Computed values

reaction Al(CH3)2Cl* → Al(CH3)Cl* + CH3* on Al-terminated RuAl(100) precovered with 2.5 (EtCp) per nm², simulation cell of 1.61 nm² in the surface plane by harmonic transition-state theory on rev-vdW-DF2 (remark: this method missed its lab check on clean surfaces' barriers; the barrier may be too high, as the path starts above the reactants' lowest state; the saddle has no imaginary mode on a rigid slab; the layer rearranges into a higher form than its reference, and a lower one may exist; the search may have missed a lower arrangement of the layer; may be too fast, as any rise to the separated fragments isn't counted) => log10 of the forward rate constant in s⁻¹ (200 °C) 3.5, log10 of the forward rate constant in s⁻¹ (300 °C) 5.1, log10 of the forward rate constant in s⁻¹ (400 °C) 6.2, log10 of the reaction probability per collision from the gas (300 °C, if the layer doesn't block it) -8.0
F-covered amorphous SiO2 (4.1 F atoms/nm²), etch step (*O)SiF3 + CF3(g) → *O• + SiF3(CF3)(g) (CF3• breaking the last Si-O back bond, from the Si side; once the site has reacted with 1 HF), initial first coordination shell of one Si: F at 1.56, 1.56, 1.57 Å and O at 1.60 Å, in-plane cell area 1.45 nm² by HSE06-D3(BJ)//r2SCAN+rVV10 with a CCSD(T) cluster correction (remark: not checked against measurements; one patch of a glass that a learned potential made; one site of one small amorphous model; the surface is metastable, as it has a lower form) => adsorption energy before reaction (negative if bound) -0.26 eV, reaction energy (from the separated reactants to the separated products) 2.80 eV, reaction energy (from the separated reactants to the adsorbed products, before desorption) 2.50 eV, desorption energy of the gaseous product 0.30 eV
single Cd adatom on free-standing graphene with a divacancy whose reconstruction gives three five-membered and three seven-membered rings, at its adsorption site by r2SCAN+rVV10 => Bader charge of Cd 0.03 e, shortest Cd-C distance 3.57 Å
a-CaMgSi2O6, reaction Ca-O + NH3 → Ca-NH2 + H-O of one molecule with one Ca-O bond, representative site with a 2.36 Å Ca–O bond, target Ca bound to 6 O, leaving O bound to 1 Si, 1 Mg and 1 Ca inclined at 104° and 129° to the bond by transition-state theory on r2SCAN+rVV10 (remark: not checked against measurements; a learned potential made the glass; other bonds change too; includes the molecule's move from another atom, where it may react more easily; the attacked bond doesn't fully break; no tunnelling or back reaction) => log10 of the prefactor in s⁻¹ (including the zero-point term, 25 °C) 14.3, log10 of the prefactor in s⁻¹ (including the zero-point term, 400 °C) 13.5, log10 of the prefactor in s⁻¹ (including the zero-point term, 900 °C) 13.3